First-principles data

At the PET-OMat-S (machine-learned potential) level, ordered CoNiSn0.5Si3.5 (#42) shows a bulk modulus of 149 GPa.

At the DFT-PBE level, ordered Ga0.5Al0.5P0.75As0.25 (#8) (uniaxial [001] strain of +1.5%, laterally clamped) shows a hole mass (harmonic mean over directions) of 0.284 m_e, an energy relative to the unstrained cell of 1.987 meV/atom and a uniaxial stress, positive in tension of 2.060 GPa.

At the DFT-PBE level, AlFeLa2O6 (#225) (remark: not the ground state) shows a lattice constant a of 7.631 Å, a density of 6.826 g/cm³ and a mean distance to the nearest neighbour of 2.056 Å.

According to DFT (LDA), ZrVS2Se2 (Pm) (+1% uniaxial strain along [001]) has a density of states within about 0.2 eV of the Fermi level of 0.608 states/eV per atom, a spin polarisation near the Fermi level of 47.64 % and a largest spin moment on one atom of 0.800 μB.

According to DFT-PBE, ordered YSc0.5Ga0.5N2 (#139) has a lowest optical phonon at the zone centre (negative if imaginary) of -216.7 cm⁻¹.

At the DFT-PBEsol level, Ru5Pt3 (P-6m2) shows a density of states within about 0.2 eV of the Fermi level of 1.093 states/eV per atom.

At the DFT-PBE level, Zn2SnCdO4 (#12) shows a volume of 13.1 Å³ per atom.

According to DFT-PBEsol, Cu3PSb (#156) (at p = 2 GPa) has a lattice constant a of 3.690 Å, a lattice constant c of 6.613 Å, a density of 7.313 g/cm³, a mean distance to the nearest neighbour of 2.363 Å and a mean distance from the Cu site to its first shell of neighbours of 2.478 Å.

According to rev-vdW-DF2, ordered PbSe0.5S0.5 (#99) has a density of 7.800 g/cm³, a mean distance to the nearest neighbour of 3.003 Å, a lattice constant a of 4.285 Å, a lattice constant c of 6.094 Å and a mean distance from the Pb site to its 3 nearest neighbours of 3.021 Å.

According to PBE+U, MoNiCa4O8 (#65) has a lattice constant a of 5.442 Å, a lattice constant b of 12.14 Å and a lattice constant c of 5.446 Å.

At the HSE06@PBE level, SnS (#64) shows a calculated band gap of 1.06 eV. In experiments on SnS (orthorhombic, Pnma), the band gap is 1.08 eV (single crystal, 300 K, indirect, optical absorption).

According to PBE+U, Ni2Na2O3 (#14) has a lattice constant a of 5.837 Å, a lattice constant b of 5.794 Å, a lattice constant c of 6.142 Å and a β of the conventional cell of 119.6 °.

According to PBE+D3(BJ), ordered Mg0.5Zn0.5SnO2 (#99) has a volume of 14.6 Å³ per atom.

According to Stillinger-Weber (force field), ordered CdSe0.5Te0.5 (#156) (remark: without LO-TO splitting) has a highest zone-center phonon frequency of 242 cm⁻¹.

According to MACE-MPA-0+D3(BJ) (machine-learned potential), PbZrCa2O6 (#123) has a volume of 14.6 Å³ per atom.

At the AM05 level, AlLuO3 (#74) (remark: doubtful: it includes the strain energy of another functional's geometry) shows a formation energy of -3.31 eV per atom.